Simulation summary

Q: What does r²SCAN give for GaCuPd2 in No. 123?
A: The average volume per atom is 14 Å^3/atom.

Task: estimate the vdW-DF-cx+U result for CuZn2Y2 in No. 12.
Answer: mean density of states in a window of roughly ±0.2 eV centred on EF 0.771 states/eV per atom

Q: What does SevenNet-0 (machine-learned potential) give for AlIr2Pt3 in No. 65?
A: The formation energy per atom is -0.3 eV atom⁻¹.

Q: What does GGA-PBEsol give for SnNiIrZr in No. 160?
A: The mean density of states in a window of roughly ±0.2 eV centred on EF is 0.772 states/eV per atom and the mean magnitude of the group velocity on the Fermi surface is 3.051 10⁵ m/s.